DFT results

r2SCAN run on asymmetric coincidence-site-lattice GB in bcc Mo, Σ = 75, 52.2°, (3 -4 0)/(2 -11 10), with C interstitial, 140 sites prescreened with a machine-learned potential, this one at rank 2 from the most stable, 0.67 solute atoms per square nanometre (remark: not checked against measurements) finished: segregation energy from its most stable site in bulk Mo (negative if bound) = -2.21 eV